DFT results

DFT-PBEsol run on NaCO3 (space group R-3c) finished: formation energy from the elements = -1.38 eV atom⁻¹
MACE-MPA-0 (machine-learned potential) run on Ti3ZrN2 (space group Imma) finished: formation energy from the elements = -1.26 eV atom⁻¹
DFT (r2SCAN) run on VSi2 (space group Fddd) finished: formation energy from the elements = -0.44 eV atom⁻¹ [measured: VSi2 (P6222): formation enthalpy -125.52 kJ/mol (298 K)]
BEEF-vdW run on Fr2PI3Br2 (space group Cm) finished: formation energy from the elements = -1.08 eV atom⁻¹
DFT (r2SCAN) run on SnGe3STe3 (space group Pm) finished: formation energy from the elements = -0.10 eV atom⁻¹
DFT (r2SCAN) run on HfTi3Si2 (space group P-3m1) finished: formation energy from the elements = -0.62 eV atom⁻¹
SevenNet-l3i5 (machine-learned potential) run on TaSrNO2 (space group P4mm) finished: formation energy from the elements = -2.36 eV atom⁻¹
SevenNet-l3i5+D3(BJ) (machine-learned potential) run on Sc2Se2O6ClF (space group Pm) finished: formation energy from the elements = -2.09 eV atom⁻¹